Calculated properties

* δ-MoN [P63mc]: DFT (LDA) ΔHf -0.81 eV per atom; vs experimental value: MoN (phase not stated): formation enthalpy -70 kJ/mol
* filled skutterudite CeFe4P12 [Im-3]: PBE+D3 rigidity modulus μ of the isotropic aggregate 143 GPa, isotropic modulus of elasticity E 337 GPa, isotropic transverse contraction ratio 0.180, C11 382 GPa, C12 71.6 GPa, C13 71.6 GPa